trigonal PbMn2F6 (P-31m, #162) was studied in HSE06+BSE, where its electron–hole binding energy of the lowest direct excitonic state equals 1.334 eV and its n_BSE(589 nm) equals 1.657.
Within HSE06+BSE, orthorhombic SiO2 (P2_12_12_1, #19) is found to have an electron–hole binding energy of the lowest direct excitonic state of 1.299 eV and a n_BSE(589 nm) of 1.550. In the lab, SiO2 (tridymite) shows a refractive index of 1.47 (average). In the lab, SiO2 (α-quartz, P3121) shows an exciton binding energy of 0.6 eV (single crystal, approximate, absorption edge minus first exciton peak).
AgNbO3 (R-3) was studied in HSE06+BSE, where its electron–hole binding energy of the lowest direct excitonic state equals 0.618 eV, its EX (lowest bright state) equals 3.305 eV and its n_BSE(589 nm) equals 2.357.
cubic CSe2 (Pa-3, #205) (pressure: 1.5 GPa) was studied in HSE06+BSE, where its electron–hole binding energy of the lowest direct excitonic state equals 1.169 eV and its EX (lowest bright state) equals 2.056 eV.